Simulation summary

At the PBEsol ΔSCF on r²SCAN+rVV10 geometries level, a C atom (in C8H11O2Si; bonded to 2 C and Si) of reacted SiPh(OMe)3 (split into C8H11O2Si (on O) and CH3O (on Si)) on dried amorphous SiO2, with strained, exposed Si and 1.4 free OH per nm² (coverage 0.69 per nm²) (remark: its lab check passed, but had no case like this; one small patch, and a learned potential made the glass; the surface is metastable, as it has a lower form; other products may be lower) shows a C 1s binding energy (referenced to the vacuum level of the adsorbate-free surface, calibrated to one measured line) of 289.20 eV.
At the DFT (r2SCAN) level, interstitial H in a-InGaZnO4 at a reduced density of 5.24 g/cm³ (averaged over sites) (remark: a learned potential made the glass; not checked against measurements; leaves out levels buried in the valence band, so may be too shallow; some of its traps are shallow in r2SCAN, and may ionise in a larger cell) shows a filled Kohn-Sham defect level relative to the conduction band minimum (charge -1, as a hydroxyl beside two trapped electrons) of -0.55 eV.